DFT results

rhombohedral aluminum carbide, carriers: electrons by PBEsol, with HSE06's band energies → weighted electron mobility, the mobility times the density-of-states mass to the power 3/2 280 cm²/(V s), size of the Seebeck coefficient with 10¹⁸ electrons per cm³, by that model 470 μV/K, electrons' density-of-states mass on HSE06's bands 0.97 mₑ
Ni₇Re₃ (C2/m) by r2SCAN → formation energy 0.09 eV per atom
HfCu₂Ba₂Se₅ (C2/m) by r²SCAN+rVV10 → bulk modulus 53 GPa
pyrochlore lanthanum stannate by evGW0 from r²SCAN → least direct gap by evGW0 5.16 eV; vs measured: band gap 4.3 eV (pyrochlore)
SnIrZr (101̄1) surface (P6̄2m) by PBEsol → surface energy 1.59 J/m²
AlInMgTe₄ (102) surface (I4̄) by r2SCAN → surface energy 0.43 J/m²
Cu2CdSiTeS3 (Cm), (010) surface by RPBE (remark: on (010), next to Cu) → barrier to splitting gaseous H2 in RPBE 1.066 eV, transition-state energy for splitting H2 in RPBE 1.07 eV
Pd₂PbO₄ (I4₁/a) by r2SCAN → volume 12.2 Å³ per atom
Ga₂GeS (I4̄2d) by evGW0 from r²SCAN → least direct gap by evGW0 1.60 eV
Ga₂SiS (I4̄2d), neutral vacancy on the sulfur sublattice (VS), sulfur chemical potential at its upper limit by HSE06 → formation energy 3.66 eV
wurtsalt ZrZnN₂ by derived from HSE06, and from the study of doping limits (r²SCAN, against HSE06's band edges) → span between the two doping limits 1.02 eV
BiScSe3 (P21/m) by r²SCAN+rVV10 → density 5.95 g/cm³, energy above competing phases 35 meV/atom, cohesive energy 4.15 eV/atom